Simulation summary

## ordered GeS₀.₅Se₀.₅ (R3̄m)
PBEsol results
volume: 20 Å³ per atom

## Ga5P3As2 (R3m)
PBEsol results
volume: 21 Å³ per atom

## CoFe₂Ni₂Pt₃ (Pmm2), under biaxial strain of +1.5% in the (001) plane
MACE-MPA-0 (machine-learned potential) results
volume: 13 Å³ per atom

## As₂CCa₃Nb (P6̄m2)
MACE-MPA-0 (machine-learned potential) results
volume: 23 Å³ per atom